Simulation summary

H diffusion in the Σ9 symmetric tilt grain boundary of fcc Cu with (221) boundary plane and [1-10] tilt axis was studied in PBEsol (remark: the same calculation in r2SCAN missed its lab check), where its energy difference between substitutional H and the most stable state of H there equals 0.62 eV and its energy of interstitial H above the most favourable H configuration there equals 0.00 eV.
MoO(CH2CHCH2)(ads) → Mo(CH2CHCH2)(ads) + O(ads) on the Mo(111) surface was studied in r²SCAN+rVV10//rev-vdW-DF2 (remark: the same calculation in rev-vdW-DF2 missed its lab check), where its energy barrier for the surface reaction from the adsorbed initial state equals 0.83 eV.
A Zn atom (bonded to 5 O; 3.07 Å from the defect) at interstitial H (charge -1; as H on metal; nearest metals Zn at 1.7 Å, Zn at 1.7 Å, Zn at 2.8 Å, Zn at 3.1 Å and Ga at 3.2 Å) in amorphous Ga-Zn oxide (Ga:Zn = 1:1) was studied in HSE06 on r²SCAN geometries (remark: such values missed their lab check; a learned potential made the glass; usually not the lowest form at this charge; the sign means little, as η is near 1), where its QCC C_Q for Zn-67 equals -6.8 MHz.
Within RPBE, BP (space group F-43m) (under uniaxial tension along [110], all other stress components relaxed) (remark: not checked against measurements; in r2SCAN an instability sets in before the peak) is found to have an ε_eng at peak tensile stress of 27.5 %.
The reaction NH3(g) → NH2* + H* (dissociative adsorption; NH2 goes to the Ge atom and H to the Sn atom) at the two atoms of one dimer (bare Ge and bare Sn) on otherwise H-covered Ge(001)-2×1 (2.56 nm² cell) was studied in RPBE//r²SCAN+rVV10 (remark: r2SCAN+rVV10 missed its lab check on barriers), where its activation barrier relative to the adsorbed state equals 1.68 eV, its saddle-point energy relative to the separated reactants equals 1.04 eV and its barrier for the reverse reaction equals 1.11 eV.
Within rev-vdW-DF2//r²SCAN+rVV10, the reaction 1/2 F2(g) → F(surface) on initially bare Rh(100), after adsorbing 13.9 F per nm² (1.15 nm² cell) (remark: r2SCAN+rVV10 missed its lab check) is found to have a coverage-averaged reaction energy, 0 → this coverage of -2.48 eV and a mean ΔE_rxn from 10.5 nm⁻² up to this coverage of -2.01 eV.
an O vacancy near the interface of amorphous La2O3 on amorphous HfO2 (0.5 Å into the amorphous HfO2 from interface 1, at a site bonded to 2 Hf + 2 La) was studied in HSE06 (remark: one site in one model; the glass itself may hold the carrier; this method missed its lab check), where its E_t − E_v (0/-1), a-La2O3 equals 4.29 eV, its separation between the amorphous La2O3 conduction-band edge and the 0/-1 trap level, E_C − E_t equals 0.43 eV, its E_t − E_v (0/-1), a-HfO2 equals 4.97 eV, its separation between the amorphous HfO2 conduction-band edge and the 0/-1 trap level, E_C − E_t equals 0.58 eV, its E_t − E_v (-1/-2), a-La2O3 equals 4.41 eV and its separation between the amorphous La2O3 conduction-band edge and the -1/-2 trap level, E_C − E_t equals 0.32 eV.
O on C's site next to interstitial H in 4H-SiC (space group P63mc) (4H polytype, charge -1, on the C site with 4 Si at 1.89 Å) was studied in r2SCAN (remark: such values missed their lab check), where its initial-state C 1s core-level shift ΔE_B with respect to the perfect crystal for the atom at 3.4 Å from the defect centre equals -0.50 eV, its C 1s binding energy shift from the defect-free crystal in the initial-state approximation, for one atom 3.5 Å from the defect centre (lower value of 2 site types at this distance) equals -0.53 eV, its initial-state C 1s core-level binding energy shift relative to the pristine crystal for an atom 3.5 Å from the defect center (higher value of 2 inequivalent site types at that distance) equals -0.32 eV and its initial-state C 1s core-level shift ΔE_B with respect to the perfect crystal for the atom at 3.6 Å from the defect centre equals -0.56 eV.